First-principles data

- ordered Y3Au2Al0.5Ga0.5 [Pmmm]: HISS density of states within about 0.4 eV of the Fermi energy 0.395 states/eV per atom
- HgSSnTe [P21/m]: HSE06 theoretical E_gap 0.0 eV
- Hf2S4Se6Sn3 [P3m1], +1.5% (0001) biaxial strain, out-of-plane dimension fixed: r2SCAN+D3(BJ) electron effective mass 0.56 mₑ
- CoNi2Ru5 [I4/mmm], 8 GPa: r2SCAN magnetic moment 0.3 Bohr magnetons per atom